Calculated properties

## hexagonal As2PdTi2 (P63/mmc)
r2SCAN results
ρ × λ (worst axis): 56.1 ×10⁻¹⁶ Ω m²

## monoclinic MgPd6Sb2 (C2/m)
r2SCAN results
ρ × λ (worst axis): 18.0 ×10⁻¹⁶ Ω m²